[DFT (r2SCAN)] Rb2CdGeTe4 (I-42m, tetragonal): V/N = 36 A^3/atom
[rev-vdW-DF2] Sc2SBr2 (P3m1, trigonal): E_f = -1.4 eV atom⁻¹
[Meep, on r2SCAN] Sc-Ag-Ga compound Sc4Ag3Ga (P4/mmm, tetragonal): WGP extinction ratio at 248 nm = 28.5 dB, WGP transmittance at 248 nm = 44 %
[r2SCAN+rVV10] Hg2CdTeSe2 (Cmc21): magnetic moment = 0.0 μB per atom
[strained cells' levels (r2SCAN, without spin-orbit coupling)] Be2PN3 (Cmc21, orthorhombic): hole deformation potential Ξh = 2.1 eV
[DFT (r2SCAN)] Nb2VC2 (niobium vanadium carbide) (C2/m, monoclinic), (2 0 -1) slab: work function Φ = 3.9 eV
[hybrid DFT (HSE06)] CuScSnS3 (copper scandium tin sulfide) (Cmc21, orthorhombic): V/N = 21 A^3/atom
[DFT (r2SCAN)] Ba3ZnON2 (P4/mmm): high-frequency dielectric constant ε∞ (r2SCAN) = 5.75
[DFT (r2SCAN)] Zr3Al3C (Fd-3m), (100) surface: surface energy σ = 2.0 J/m^2
[DFT (r2SCAN)] AgZn3InS5 (silver zinc indium sulfide) (P1, triclinic): largest principal value of the r2SCAN BTE lattice thermal conductivity tensor at room temperature = 4.31 W m⁻¹ K⁻¹
[DFT (r2SCAN)] La-Mg-Ag compound LaMg4Ag2 (P42/mnm, tetragonal), (2 0 1) slab: surface energy σ = 0.9 J/m^2
[r2SCAN+rVV10] Mg-Au compound MgAu2 (I4/mmm, tetragonal): shear modulus = 22 GPa, Young's modulus = 63 GPa
[DFT (r2SCAN)] Co3Ni (P63/mmc): E_f = 0.0 eV atom⁻¹
[QSGW with the vertex] Cd4TeS3 (R3m): QP energy gap at the vertex-corrected QSGW level = 1.14 eV, Eg^dir (QSGW + vertex) = 1.14 eV
[HSE06, on the structure from r2SCAN, of the electrons alone, at long wavelengths] Ca2FeO3Br (P4/nmm, tetragonal): birefringence = 0.101, refractive index (RI) = 1.975
[DFT (r2SCAN)] FeB4 (Pnnm): shear modulus = 206 GPa, Young's modulus = 498 GPa
[DFT (r2SCAN)] Ca5Ge3O11 (P-1), (01-1) surface: valence band maximum below the vacuum level = 5.9 eV
[r2SCAN+rVV10] BaCdO2 (Pnma): density = 7.02 g/cc, E_hull (compound itself excluded from the hull) = -21 meV atom⁻¹, atomisation energy per atom = 4.43 eV atom⁻¹
[Boltzmann equation in r2SCAN] ordered ZnTe0.25Se0.75 (R3m, rhombohedral): wave-like tunneling fraction of the lattice thermal conductivity at room temperature from the Boltzmann transport equation with r2SCAN = 1.51 %, ratio of κL in the most conductive direction to that in the least conductive at room temperature (Boltzmann transport, r²SCAN) = 1.27, minimum principal component of κph(300 K) from the BTE at the r²SCAN level = 9.85 W m⁻¹ K⁻¹, mean relative phonon linewidth at room temperature (r2SCAN) = 1.0 %, lattice thermal conductivity (κxx + κyy + κzz)/3 at room temperature (r2SCAN, BTE) = 11.61 W m⁻¹ K⁻¹
[DFT (r2SCAN)] Sc3PdAl3Si2 (P-62m): V/N = 17 A^3/atom
[hybrid DFT (HSE06)] TaVO4 (tantalum vanadium oxide) (I41md, tetragonal), temperature: 300 (remark: without scattering by spins): κL along the highest-κL direction (BTE, HSE06, 300 K) = 12.73 W m⁻¹ K⁻¹, Tr(κL)/3 of the isotope-pure crystal at room temperature from the phonon Boltzmann equation with HSE06 = 12.57 W m⁻¹ K⁻¹, BTE-calculated a-axis lattice thermal conductivity κL at room temperature at the HSE06 level = 12.73 W m⁻¹ K⁻¹, lattice thermal conductivity along the b axis at room temperature from the Boltzmann transport equation with HSE06 = 12.73 W m⁻¹ K⁻¹, lattice thermal conductivity along the c axis at room temperature (BTE, HSE06) = 12.23 W m⁻¹ K⁻¹
[DFT (r2SCAN)] Li2SrAg2Sb2 (lithium strontium silver antimonide) (R-3m, rhombohedral), (10-14) slab: surface energy σ = 0.6 J/m^2
[r2SCAN+U] Mg14ZnVO16 (magnesium zinc vanadium oxide) (P4/mmm, tetragonal): phonon mean free path at 50% cumulative lattice thermal conductivity at room temperature (BTE, r2SCAN+U) = 214.8 nm, four-phonon contribution to the total scattering rate of heat-carrying phonons at room temperature (BTE, r2SCAN+U) = 4.7 %, enhancement of lattice thermal conductivity by isotopic purification at room temperature (r2SCAN+U) = 4.5 %
[r2SCANh] kesterite Cu2ZnSiS4: electronic dielectric constant = 6.22, frequency of the lowest Γ-point optical mode = 79 cm-1, wavenumber of the highest vibrational mode at the Brillouin zone center with TO–LO splitting = 532 cm-1
[r2SCAN+U] Mn2FeSbO6 (P21/c): phonon mean free path at 50% cumulative lattice thermal conductivity at room temperature (BTE, r2SCAN+U) = 17.6 nm, four-phonon contribution to the total scattering rate of heat-carrying phonons at room temperature (BTE, r2SCAN+U) = 20.0 %
[DFT (r2SCAN)] calcite-type AlBO3: κL along a at room temperature (BTE, r2SCAN) = 45.19 W m⁻¹ K⁻¹, lattice thermal conductivity along the b axis at room temperature (BTE, r2SCAN) = 45.19 W m⁻¹ K⁻¹, κph ∥ c (300 K, BTE, r2SCAN) = 42.54 W m⁻¹ K⁻¹, phonon MFP at 50% of cumulative κL at room temperature from the Boltzmann transport equation with r2SCAN = 36.5 nm, isotropic average of the lattice thermal conductivity tensor at room temperature without isotopic disorder (phonon Boltzmann equation, r2SCAN meta-GGA) = 44.93 W m⁻¹ K⁻¹, four-phonon contribution to the total scattering rate of heat-carrying phonons at room temperature (BTE, r2SCAN) = 3.4 %
[DFT (r2SCAN)] Gd-Au compound GdAu (Pm-3m, cubic): TDDFT absorption depth at 30.4 nm = 14.9 nm, TDDFT absorption depth at 58.4 nm = 15.4 nm, R(30.4 nm) from TDDFT = 1.29 %, R(58.4 nm) from TDDFT = 2.3 %
[DFT (r2SCAN)] ordered MgTe0.75Se0.25 (Pmn21, orthorhombic): E_f = -1.2 eV atom⁻¹
[DFT (r2SCAN)] TmCuTe2 (thulium copper telluride) (R-3m, rhombohedral): E_f = -0.9 eV atom⁻¹
[DD-RSH-CAM with spin-orbit coupling] ZnIn2SnP4 (I-4): calculated band gap = 1.5 eV
[rev-vdW-DF2] MoTeSe (P-3m1, trigonal): E_f = -0.4 eV atom⁻¹
[G₀W₀@r2SCAN] Ti4NbN4 (titanium niobium nitride) (I4/m, tetragonal): G0W0 quasiparticle lifetime of electrons 2 eV above the Fermi level = 5.3 fs, electron inelastic mean free path λ at 2 eV in the G0W0 approximation = 1.1 nm, electron inelastic mean free path λ at 5 eV in the G0W0 approximation = 0.3 nm, G0W0 hole lifetime at 2 eV = 4.3 fs, hole IMFP at 2 eV (G0W0) = 1.86 nm